First-principles data

formula & space group & system & method & remark & result \\
\hline
w-Al$_{0.75}$Sc$_{0.25}$N with 4.17% As on the anion sublattice & - & stress-free, one quasi-random Al36Sc12N46As2 cell & DFT-HSE06 & not checked against measurements & lattice parameter a 3.257 Å; cell length c 5.041 Å \\
free pair of neutral nickel and germanium atoms & - & lowest electronic state found, classical scattering by the repulsive part of the potential, by centre-of-mass energy & scalar-relativistic MP2 & not checked against measurements; less sure, as one determinant describes the pair poorly; far from CCSD(T), as second order isn't enough & transport cross-section σ$_{tr}$ at E = 100 eV 3.53 Å²; transport cross-section σ$_{tr}$ at E = 300 eV 2.28 Å² \\
gas-phase dissociative electron attachment e⁻ + ReO2(OMe) → ReO(OMe)⁻ + O & - & - & r²SCAN-D4//ωB97X-D3(BJ) & not checked against measurements & E$_{th}$ (thermochemical, 0 K) 5.68 eV \\
a-SiO$_2$ (4.1 OH/nm²) & - & inhibitor layer of (dimethylamino)dimethyl(octyl)silane (bound by SiMe2(nOct)(NMe2) + H* → SiC10H23* + C2H7N), 1.45 nm² cell & r²SCAN+rVV10 & this method missed its lab check on layers' densities and losses; one patch of a glass that a learned potential made; the slab has a lower form & saturation coverage, until sites run out or further molecules gain over 0.6 eV less than the first 2.8 molecules per nm² \\
the gas-phase dissociation Ru(MeCp)(NH2)⁺ → Ru(NH2)⁺ + MeCp & - & - & ωB97M-V//ωB97X-D3(BJ) & not checked against measurements & 0 K dissociation energy 4.86 eV \\
CO$_2$* → CO* + O* on Rh(211) precovered with 15.0 O/nm² & - & 1.07 nm² cell & rev-vdW-DF2 & this method missed its lab check on clean surfaces' barriers; the barrier may be too high, as the path starts above the reactants' lowest state; the layer rearranges into a higher form than its reference, and a lower one may exist; the search may have missed a lower arrangement of the layer & E$_{TS}$ relative to the gas-phase reactant 2.27 eV \\
silicon (111) surface, fully hydrogen-terminated with one H per top Si atom, after adsorbing 1.7 H per nm² & - & removal of one surface atom as SiH(g), 1.15 nm² cell & rev-vdW-DF2//r²SCAN+rVV10 & not checked against measurements; a rebuilt layer, which a real surface needn't reach; an upper bound & lowest removal energy found among the sites, with any ligands supplied by the surface 6.52 eV \\
bare Co(0001) & - & surface Co atom (bonded to 9 Co, and to O of the adsorbate; 0.2 Å above the adsorbate-free surface's top heavy atom) beside intact adsorbed iPrOH, coverage 1.19 per nm² & RPBE ΔSCF on r²SCAN+rVV10 geometries & about the mean of a spin-split line & Co 2p3/2 CLS relative to the substrate component -0.15 eV \\
the gas-phase reaction MoOCl4 + Si(OH)(OSiH3)3 → MoO(OH)Cl3 + SiCl(OSiH3)3 & - & second reactant: a molecular model of a lone silanol; surface modeled: silica & transition-state theory with Eckart tunneling on ωB97M-V//ωB97X-D3(BJ) & not checked against measurements & log10 of the bimolecular rate constant in cm³/(molecule·s) at 100 °C (high-pressure limit) -25.1; log10 of the bimolecular rate constant in cm³/(molecule·s) at 200 °C (high-pressure limit) -23.5; log10 of the bimolecular rate constant in cm³/(molecule·s) at 300 °C (high-pressure limit) -22.4; log10 of the bimolecular rate constant in cm³/(molecule·s) at 400 °C (high-pressure limit) -21.6 \\
β-Si3N4(0001) with 6.0 Si-H and 6.0 NH per nm² & - & etch step (*N)2(*NH)SiH + HF(g) + H2O(g) → (*N)2(*NH)SiF + H2(g) + H2O(g) (HF replacing H, with H2O as the proton's relay), 1.50 nm² cell & transition-state theory on RPBE//r²SCAN+rVV10 & r2SCAN+rVV10 missed its lab check on barriers & log10 of the surface reaction rate constant in s⁻¹ at 25 °C, from the adsorbed state -16.7 \\
deprotonation of [Cu(C$_6$H$_6$O$_7$)(H$_2$O)$_3$] to [Cu(C$_6$H$_5$O$_7$)(H$_2$O)$_3$]⁻ and H⁺ in aqueous solution & - & ligand, in any protonation state: citrate & r²SCAN-D4/SMD//B3LYP-D4 with no outer waters and a literature proton hydration energy & the same calculation in ωB97M-V/SMD missed its lab check; the method's mean absolute error on like measurements is 4.0 log units & pKa (25 °C) 4.6 \\
polar orthorhombic (Pca21) ZrO$_2$ with Ge on 6.25% of the cation sites & - & (001) film at +2% biaxial strain, one quasi-random Zr30Ge2O64 cell & r²SCAN+rVV10 & not checked against measurements & tr(ε^S)/3 (static, relative) 29.4; static dielectric constant normal to the film at fixed strain 32.6; one third of the trace of the optical dielectric tensor 4.97; static relative permittivity ε$_r$ along the long axis a at constant strain 21.0; ε$_b$ at fixed strain (static) 34.6; ε$_{33}$^S (static, polar axis c) 32.6 \\
a-InGaZnO$_4$ (low density, 4.75 g/cc) & - & O atom (bonded to 2 In, 1 Ga and 1 Zn at 2.02 to 2.30 Å), defect-free, quenched sample 6 & DFT-r2SCAN & such values missed their lab check; a learned potential made the glass; the sign means little, as η is near 1 & C_Q (e²qQ/h) of ¹⁷O -2.56 MHz; η (EFG) 0.99 \\
SiCl$_3$N(CH$_3$)$_2$ dissociation into N(CH$_3$)$_2$ and SiCl$_3$ on the Si-terminated (011) surface of PtSi (lattice axes b < a < c) & - & - & r²SCAN+rVV10//rev-vdW-DF2 & the same calculation in rev-vdW-DF2 missed its lab check & E$_a$ from the adsorbed reactant 0.68 eV; E$_{TS}$ relative to the gas-phase reactant -0.45 eV \\
aqueous cleavage of the Si-O bond of SiF3-OB(OH)3⁻ (a cluster model of borosilicate glass) by HF with H3O⁺ & - & 3 further explicit waters, etchant at 1 mol/L, its parts already together, associative path & PBE0-D3(BJ)/SMD//B3LYP-D4 & this method missed its lab check; the change with temperature is unreliable & log10 of the reaction rate per bond in 1/s from the Eyring equation at 80 °C with the preassociated etchant complex at 1 M 8.0 \\
diffusion of the W vacancy along the (211) twin boundary in C11b WSi2 & - & - & DFT-r2SCAN & not checked against measurements; may depend on the cell's width & migration barrier along [1$\bar{2}$0] 3.85 eV; migration barrier along [21$\bar{5}$] 3.85 eV; lowest-direction migration energy relative to bulk -2.55 eV; migration barrier in the easiest direction minus the bulk's, plus the segregation energy -3.09 eV \\
an O vacancy near the interface of SiO2 on 4H-SiC(1-100) & - & 3.2 Å into the amorphous SiO2 from interface 2, at a site bonded to 2 Si & DFT-HSE06 & one site in one model & total spin moment in charge state +2 0.00 Bohr magnetons; shortest Si-Si distance across the vacancy in charge state +2 4.57 Å \\
4H-carborundum & P6$_3$mc & Ag on the Si site (AgSi), on the hexagonal site of Si, net spin 3 μB at charge 0 and 2 μB at charge -1 & DFT-r2SCAN & the spin is unsure; such energies were too low in their lab check & vertical emission energy for recombination of a conduction band electron with the defect in charge state 0 1.19 eV; optical ionization energy (vertical) for electron detrapping from charge -1 1.68 eV; vertical transition energy for radiative hole capture, initial charge state -1 0.93 eV; E$_{opt}$ (vertical), hole photoionization to the valence band from charge 0 1.42 eV \\
wurtzite gallium mononitride & P6$_3$mc & Sn on the Ga site neighboring a H interstitial (Sn$_{Ga}$–H$_{i}$), charge 0 & DFT-r2SCAN & such values missed their lab check, which had only other elements & Ga 2p core-electron binding energy shift ΔCEBE referenced to defect-free bulk (initial-state model, mean of 2 atoms at a distance of 2.4 Å from the defect centre) -0.11 eV; Ga 2p core-electron binding energy shift ΔCEBE referenced to defect-free bulk (initial-state model, mean of 2 atoms at a distance of 2.8 Å from the defect centre) 0.11 eV; Ga 2p core-electron binding energy shift ΔCEBE referenced to defect-free bulk (initial-state model, mean of 2 atoms at a distance of 3.4 Å from the defect centre) -0.01 eV; Ga 2p XPS binding energy shift from the pristine host (initial-state approximation, one atom 3.5 Å away from the defect center) 0.00 eV; Ga 2p core-electron binding energy shift ΔCEBE referenced to defect-free bulk (initial-state model, mean of 3 atoms at a distance of 4.1 Å from the defect centre) 0.12 eV \\
ordered Hf$_{0.5}$Zr$_{0.5}$O$_2$ & P$\bar{1}$ & Ti interstitial (Ti$_{i}$), an ordered alloy, with the pure elements as reservoirs & DFT-HSE06 & a lower state may be missing; a hybrid suits this metal reservoir poorly; not checked against measurements & formation energy (charge 0, Fermi level at VBM) 3.29 eV \\
reaction NH2* + O* → NH* + OH* on CoSi2(110) & - & - & non-spin-polarized r²SCAN+rVV10//rev-vdW-DF2 in VASP & the same calculation in rev-vdW-DF2 missed its lab check; these minima needn't be the lowest & E$_{TS}$ − E$_{min}$, with min the local minimum just before the transition state 0.793 eV; barrier of the reverse reaction from the nearest minimum on the product side of the transition state 0.092 eV \\
clean Ru(0001) & - & reaction Ru(chd)(CO)3 → Ru(chd)(CO)2* + CO* (Ru(chd)(CO)3 = tricarbonyl(1,3-cyclohexadiene)ruthenium) at a full inhibitor layer of 3-hexyne (bound by hexyne → C6H9* + ½ H2; 3.2 per nm²), 1.57 nm² cell & rev-vdW-DF2//r²SCAN+rVV10 & not checked against measurements; a higher saddle may lie on the way; from a constrained structure, not a true saddle & apparent barrier (transition state vs. separated reactants) 1.31 eV; surface reaction barrier starting from the adsorbed state 1.71 eV; change in transition-state energy on inhibition, inhibited minus uninhibited, most favourable site on each surface 4.74 eV \\
gamma-molybdenum monocarbide & P$\bar{6}$m2 & r2SCAN structure & PBEsol + Boltzmann transport with a constant mean free path & the same calculation in r2SCAN missed its lab check & low-field Hall coefficient R$_0$ for H ∥ a at T = 295 K 3.91 ×10⁻¹⁰ m³/C; weak-field ordinary Hall constant at 295 K for a c-axis field (positive if hole-like) 5.02 ×10⁻¹⁰ m³/C; ordinary Hall effect (OHE) coefficient averaged over orientations at 295 K (weak field, negative for electrons) 4.28 ×10⁻¹⁰ m³/C \\
gaseous Hf(MeCp)Me(OMe) & - & name: methoxo(methyl)(methylcyclopentadienyl)hafnium & ωB97X-D3(BJ) & - & zero-point energy correction 5.115 eV \\
B in place of one Ti atom 4.6 Å below the Si/Ti-terminated C54-TiSi2(131) surface & - & axes a < b < c, B relaxes off the site & RPBE on rescaled rev-vdW-DF2 geometries & the same calculation in rev-vdW-DF2 missed its lab check on pure metals; metastable, as the impurity lies lower away from the site & B-on-Ti defect formation energy E$_f$ (chemical potentials: gas-phase BH$_3$ − 3/2 H$_2$ for B, elemental solid for Ti) 3.72 eV \\
diffusion of the interstitial H in bulk MnP-type NiSi & - & - & RPBE & not checked against measurements & E$_{mig}$ 0.26 eV \\
gaseous SnF3 & - & name: tin trifluoride & binary-encounter-Bethe (BEB) theory on Hartree-Fock orbitals with an ωB97M-V threshold & not checked against measurements & total electron ionization cross section at 100 eV 5.69 Å²; total electron ionization cross section at 200 eV 5.16 Å²; total electron ionization cross section at 500 eV 3.38 Å²; total electron ionization cross section at 1000 eV 2.14 Å² \\
lanthanum-doped ZrO$_2$, antipolar orthorhombic phase (Pbca), 18.8% of cation sites doped, 4.69% of oxygen sites vacant as compensation & - & stress-free, one quasi-random Zr26La6O61 cell & r²SCAN+rVV10 & not checked against measurements & energy relative to the monoclinic phase -24.2 meV per formula unit \\
gaseous MoCp2H2 & - & name: bis(cyclopentadienyl)dihydridomolybdenum & PBE0-D3(BJ)//ωB97X-D3(BJ) & not checked against measurements; the ion is at best metastable & adiabatic electron affinity EA_ad -0.57 eV; vertical detachment energy of the anion 0.68 eV \\
bcc Mo(100) with one surface Mo vacancy per cell & - & 159 Å² surface cell & PBEsol + Boltzmann transport & the same calculation in r2SCAN missed its lab check; the bare face reconstructs in this cell & surface diffuseness 1 − p (0 = fully specular) 0.723; thickness-normalized surface resistivity contribution, Δρ·t per surface, thick film 8.86 μΩ cm nm; per-defect diffuse scattering cross section 15.9 Å²; increase in ρt over the clean surface, normalized to 1 defect per nm² 1.95 μΩ cm nm \\
reaction ZrClBr$_3$(g) + e⁻ → ZrClBr$_2$⁻(g) + Br(g) & - & - & B2GP-PLYP-D3(BJ)//ωB97X-D3(BJ) & not checked against measurements; a ground state's spin is unsure & E$_{th}$ (thermochemical, 0 K) 2.94 eV \\
Ti-Rh compound Ti$_3$Rh$_5$ & Pbam & r2SCAN structure, axes c < a < b & r²SCAN+SOC & - & product of bulk resistivity and electron mean free path for current along a, with constant mean free path 23.2 ×10⁻¹⁶ Ω m²; b-axis ρ₀λ figure of merit in the constant-mean-free-path approximation 16.1 ×10⁻¹⁶ Ω m²; ρλ along the c axis at constant λ 18.8 ×10⁻¹⁶ Ω m²; resistivity scaling figure of merit ρλ (constant-λ approximation, from orientation-averaged σ) 18.9 ×10⁻¹⁶ Ω m² \\